DFT results

formula & space group & functional & result \\
\hline
SrZrN$_{2}$ & R$\bar{3}$m & HSE06 hybrid DFT & calculated smallest direct band-gap energy E$_{g}$,dir 1.72 eV \\
Na$_{3}$GdMn$_{2}$O$_{6}$ & P$\bar{1}$ & r2SCAN+U+rVV10 & theoretical density 4.99 g/cm3; E$_{compound}$ − E$_{competing}$ phases 67 meV atom⁻¹ \\
Cs2HgBr2Cl2 & I4/mmm & HSE06 hybrid DFT & calculated smallest direct band-gap energy E$_{g}$,dir 3.33 eV; calculated electronic band gap E$_{g}$ with SOC included 2.48 eV \\
Na3W4O13 & I4/mmm & r2SCAN+U & magnetization M 0.00 μB/atom \\